Computed values

Crystal; System; Functional; Remark; ΔEB(Si 2p3/2) relative to Si bound to 4 I in SiI4(g) [eV]
am-HfO2 with a surface OH concentration of 6.7 per nm²; Si atom (bonded to 4 I, and to 2 O of the surface) of intact adsorbed SiI4, coverage 0.84 per nm²; PBEsol ΔSCF on r2SCAN+rVV10 geometries; "not checked against measurements; one small patch, and a learned potential made the glass; at best metastable, as a reacted form is lower"; -1.85